| crystal | symmetry | case | theory | result |
|---|---|---|---|---|
| tetragonal In2PAs | P-4m2, No. 115 | (110)-plane biaxial strain: -0.8% | PBEsol | strain energy 1.056 meV per atom; mean in-plane stress σ_∥ (positive = tensile) -0.678 GPa |
| LuTe2 | P4/nmm | - | PBE | DOS near E_F (about ±0.2 eV) 0.167 states/eV per atom |